Calculated properties

Crystal; Symmetry; Case; Theory; Remark; Result; measured
AuScS2; R-3m; -; PET-OMat-S (machine-learned potential); without LO-TO splitting; top zone-centre optical mode 264 cm⁻¹; -
delafossite AgInO2; R-3m; +3.38% shear strain between [1-100] and [11-20]; HSE; -; calculated VBM–CBM gap 1.60 eV; unstrained AgInO2 (α, delafossite, R-3m): band gap 1.92 eV
In5MnLa; P4/mmm; +1% biaxial strain in the (100) plane; rMS-RPBEl; -; total magnetic moment per atom 0.45 μB/atom; -
Co2Pt3; Cmmm; -; r²SCAN; -; bulk modulus 239 GPa; -
GeHfO3; Pm-3m; at 3 GPa; BLYP; doubtful; harmonic average of the effective mass of holes over crystal directions 1.633 m_0; -
Fr2PtH4; I4/mmm; -; HSE; -; "calculated Eg (direct) 3.442 eV; harmonic average of the effective mass of holes over crystal directions 5.229 m_0; arithmetic mean of the Voigt and Reuss shear moduli 4.77 GPa; Hill Young's modulus EH 12.68 GPa; C11 15.52 GPa; C12 9.91 GPa"; -
Al5P2Sb3; Imm2; -; r2SCAN0; -; calculated VBM–CBM gap 1.82 eV; -
wurtzite indium monoantimonide; -; at 1 GPa; WC; -; enthalpy relative to the rock-salt phase -15.19 meV per atom; -
AlSb; R-3m; at 4 GPa; TPSS; -; "electronic density of states near the Fermi level (within about 0.2 eV) 0.506 states/eV per atom; mean magnitude of the group velocity on the Fermi surface 14.19 10⁵ m/s"; -
lanthanum lutetium oxide; P3m1; -0.75% uniaxial strain along [11-20]; GGA-PBEsol; -; mean atomic volume 14.3 Å^3/atom; -
Co5Al; P-62m; +1% biaxial strain in the (0001) plane; PET-OMat-S (machine-learned potential); -; mean atomic volume 11.3 Å^3/atom; -
Ag3Hg4; I4/mmm; -; TPSS; -; calculated VBM–CBM gap 0.00 eV; -